Computed values

r2SCAN meta-GGA run on La₃Pd₂Au₃ (Cmcm) finished: Au 5d orbital occupancy per atom = 9.6, Au 5d-band center vs. E_F (occupied states) = -4.87 eV
r²SCAN+rVV10 run on NaBr·2H₂O (P2₁/c) finished: O 2p orbital occupancy per atom = 5.0, occupied O 2p band centre relative to the VBM = -3.74 eV, H 1s orbital occupancy per atom = 0.4, occupied H 1s band centre relative to the VBM = -6.55 eV, Br 4p orbital occupancy per atom = 5.7, occupied Br 4p band centre relative to the VBM = -0.39 eV
r2SCAN meta-GGA run on MoPd₅Zn₄ (P4/mmm) finished: Mo 4d orbital occupancy per atom = 5.2, Mo 4d-band center vs. E_F (occupied states) = -2.46 eV, Pd 4d orbital occupancy per atom = 9.5, Pd 4d-band center vs. E_F (occupied states) = -3.40 eV, Zn 3d orbital occupancy per atom = 10, Zn 3d-band center vs. E_F (occupied states) = -7.49 eV
r2SCAN meta-GGA run on Y5Ge2Bi (I4/mcm) finished: Y 4d orbital occupancy per atom = 2.0, Y 4d-band center vs. E_F (occupied states) = -1.85 eV, Ge 4s orbital occupancy per atom = 1.4, Ge 4s-band center vs. E_F (occupied states) = -8.49 eV, Ge 4p orbital occupancy per atom = 3.2, Ge 4p-band center vs. E_F (occupied states) = -2.26 eV
r2SCAN meta-GGA run on ScZn₂In (Cmcm) finished: In 5p orbital occupancy per atom = 3.0, In 5p-band center vs. E_F (occupied states) = -2.96 eV
r2SCAN meta-GGA run on Sc₃Ag₄Al₄ (Immm) finished: Sc 3d orbital occupancy per atom = 1.9, Sc 3d-band center vs. E_F (occupied states) = -1.70 eV, Ag 4d orbital occupancy per atom = 9.7, Ag 4d-band center vs. E_F (occupied states) = -5.48 eV, Al 3p orbital occupancy per atom = 2.6, Al 3p-band center vs. E_F (occupied states) = -2.73 eV
r2SCAN meta-GGA run on ordered Ba₀.₅Sr₀.₅Ag (Fm3̄m) finished: Ba 5p orbital occupancy per atom = 6.0, Ba 5p-band center vs. E_F (occupied states) = -14.11 eV, Ag 4d orbital occupancy per atom = 9.9, Ag 4d-band center vs. E_F (occupied states) = -4.86 eV
r2SCAN meta-GGA run on MgFePt2 (P4/mmm) finished: Fe 3d orbital occupancy per atom = 6.4, Fe 3d-band center vs. E_F (occupied states) = -4.08 eV, Pt 5d orbital occupancy per atom = 9.2, Pt 5d-band center vs. E_F (occupied states) = -3.81 eV
r²SCAN+U run on AgMn₃O₈ (C2/m) finished: Ag 4d orbital occupancy per atom = 9.4, Ag 4d-band center vs. E_F (occupied states) = -3.13 eV, Mn 3d orbital occupancy per atom = 4.8, Mn 3d-band center vs. E_F (occupied states) = -4.96 eV, O 2p orbital occupancy per atom = 4.8, O 2p-band center vs. E_F (occupied states) = -3.95 eV
r2SCAN meta-GGA run on Y₃Sn₂Si₂ (C2/m) finished: Si 3p orbital occupancy per atom = 2.9, Si 3p-band center vs. E_F (occupied states) = -3.87 eV
r2SCAN meta-GGA run on Sc₂Co₃Ga₅ (Ibam) finished: Sc 3d orbital occupancy per atom = 1.8, Sc 3d-band center vs. E_F (occupied states) = -2.03 eV, Co 3d orbital occupancy per atom = 8.0, Co 3d-band center vs. E_F (occupied states) = -1.68 eV, Ga 4s orbital occupancy per atom = 1.1, Ga 4s-band center vs. E_F (occupied states) = -6.73 eV
r2SCAN meta-GGA run on K3Gd(BH4)6 (P21/c) finished: B 2p orbital occupancy per atom = 2.8, occupied B 2p band centre relative to the VBM = -1.06 eV, H 1s orbital occupancy per atom = 1.0, occupied H 1s band centre relative to the VBM = -2.26 eV
r2SCAN meta-GGA run on V₃Ni₂₀B₆ (Fm3̄m) finished: V 3d orbital occupancy per atom = 3.9, V 3d-band center vs. E_F (occupied states) = -2.55 eV, Ni 3d orbital occupancy per atom = 8.8, Ni 3d-band center vs. E_F (occupied states) = -2.43 eV, B 2p orbital occupancy per atom = 2.9, B 2p-band center vs. E_F (occupied states) = -4.96 eV
r2SCAN meta-GGA run on Y₄Ni₄Ga (C2/m) finished: Y 4d orbital occupancy per atom = 2.1, Y 4d-band center vs. E_F (occupied states) = -2.04 eV, Ni 3d orbital occupancy per atom = 8.9, Ni 3d-band center vs. E_F (occupied states) = -1.96 eV, Ga 4s orbital occupancy per atom = 1.2, Ga 4s-band center vs. E_F (occupied states) = -6.98 eV
r2SCAN meta-GGA run on LaCm₃(PO₄)₄ (Cm) finished: La 5d orbital occupancy per atom = 1.1, occupied La 5d band centre relative to the VBM = -3.72 eV, La 4f orbital occupancy per atom = 0.2, occupied La 4f band centre relative to the VBM = -2.53 eV, Cm 6d orbital occupancy per atom = 1.1, occupied Cm 6d band center relative to the VBM = -3.74 eV
r2SCAN meta-GGA run on RbAu₄In₂ (I4/mcm) finished: Rb 4p orbital occupancy per atom = 6.0, Rb 4p-band center vs. E_F (occupied states) = -12.10 eV, Au 5d orbital occupancy per atom = 9.7, Au 5d-band center vs. E_F (occupied states) = -4.59 eV, In 5s orbital occupancy per atom = 1.4, In 5s-band center vs. E_F (occupied states) = -5.73 eV
r2SCAN meta-GGA run on BaRh(SO4)2 (P-1) finished: O 2p orbital occupancy per atom = 4.9, occupied O 2p band centre relative to the VBM = -4.85 eV
r2SCAN meta-GGA run on Na₃BiO₃ (I4̄3m) finished: Bi 6s orbital occupancy per atom = 1.4, occupied Bi 6s band centre relative to the VBM = -8.15 eV, Bi 6p orbital occupancy per atom = 1.8, occupied Bi 6p band centre relative to the VBM = -2.64 eV, O 2p orbital occupancy per atom = 5.2, occupied O 2p band centre relative to the VBM = -1.36 eV
r2SCAN meta-GGA run on ScMnB₄ (Pbam) finished: Sc 3d orbital occupancy per atom = 1.8, Sc 3d-band center vs. E_F (occupied states) = -3.58 eV, Mn 3d orbital occupancy per atom = 5.7, Mn 3d-band center vs. E_F (occupied states) = -2.87 eV, B 2p orbital occupancy per atom = 2.6, B 2p-band center vs. E_F (occupied states) = -5.03 eV
r²SCAN+rVV10 run on PdB2S4O16 (P-1) finished: Pd 4d orbital occupancy per atom = 8.5, occupied Pd 4d band centre relative to the VBM = -1.38 eV, B 2p orbital occupancy per atom = 1.0, occupied B 2p band centre relative to the VBM = -8.78 eV, S 3p orbital occupancy per atom = 1.2, occupied S 3p band centre relative to the VBM = -7.79 eV
r²SCAN+rVV10 run on inverse perovskite La₃SnN finished: La 5d orbital occupancy per atom = 1.9, La 5d-band center vs. E_F (occupied states) = -2.06 eV, La 4f orbital occupancy per atom = 0.2, La 4f-band center vs. E_F (occupied states) = -2.01 eV, Sn 5s orbital occupancy per atom = 1.4, Sn 5s-band center vs. E_F (occupied states) = -7.29 eV
r2SCAN meta-GGA run on Ca₃Pd₂Au (Cmmm) finished: Pd 4d orbital occupancy per atom = 9.7, Pd 4d-band center vs. E_F (occupied states) = -2.75 eV, Au 5d orbital occupancy per atom = 9.8, Au 5d-band center vs. E_F (occupied states) = -4.86 eV
r²SCAN+rVV10 run on SrMgCdBr₆ (P3̄1c) finished: Cd 4d orbital occupancy per atom = 10, occupied Cd 4d band centre relative to the VBM = -6.89 eV, Br 4p orbital occupancy per atom = 5.7, occupied Br 4p band centre relative to the VBM = -1.24 eV
r²SCAN+rVV10 run on PaNI (R3̄m) finished: I 5p orbital occupancy per atom = 5.1, occupied I 5p band centre relative to the VBM = -3.55 eV